Simulation summary

## KZn2Sb2 (space group I4/mmm)
r²SCAN+rVV10 results
formation energy from the elements: -0.32 eV/atom

## CaAsN (space group Pnma, #62)
r2SCAN results
formation energy from the elements: -0.63 eV/atom

## Bi$_{2}$Ti$_{2}$S$_{5}$ (space group P$\bar{3}$m1, #164)
r²SCAN+D4 results
formation energy from the elements: -0.99 eV/atom

## Cu$_{6}$Sb (space group P4/mmm, #123)
r2SCAN results
formation energy from the elements: 0.09 eV/atom